Simulation summary

## ZrPtP2I2 (Pm, #6)
GGA-PBEsol results
remark: doubtful: it includes the strain energy of another functional's geometry
ΔHf: -0.57 eV atom⁻¹